{"compound": "(101) face of α-cristobalite (SiO2) bearing 4.9 single silanols (≡Si–OH) per square nanometre", "system": "reaction O-H* + O-Zr(NMe2)3* → (O)2Zr(NMe2)2* + HNMe2 (later ligand exchange; following O-H* + Zr(NMe2)4 → O-Zr(NMe2)3* + HNMe2; the grafted Zr is bonded to one O and one OH of the surface), simulation box cross-sectional area: 1.63 nm2", "method": "r2SCAN+rVV10", "remark": "the starting surface has a lower form", "TS bond length of the new H-N bond [Å]": 1.38, "TS bond length of the new Zr-O bond [Å]": 3.56, "TS bond length of the scissile O-H bond [Å]": 1.14, "TS bond length of the scissile Zr-N bond [Å]": 2.20, "imaginary wavenumber of the transition state (lower limit) [cm^-1]": 374}
{"compound": "β-Si3N4(0001) (NH2: 6.0/nm², NH: 6.0/nm²)", "system": "reaction N-H* + Sn(tBu)(NMe2)3 → N-Sn(tBu)(NMe2)2* + HNMe2 (first ligand exchange), simulation box cross-sectional area: 1.50 nm2", "method": "r2SCAN+rVV10", "TS bond length of the new H-N bond [Å]": 1.19, "TS bond length of the new Sn-N bond [Å]": 2.58, "TS bond length of the scissile N-H bond [Å]": 1.45, "TS bond length of the scissile Sn-N bond [Å]": 2.19, "imaginary wavenumber of the transition state (lower limit) [cm^-1]": 830}